Formula	Space group	Case	Method	Total energy per atom referenced to zero strain [meV atom⁻¹]	Mean in-plane stress (negative in compression) [GPa]
InScO3	P3m1	-1.2% biaxial strain in the (11-20) plane	MACE-MPA-0 (machine-learned potential)	2.124	-2.339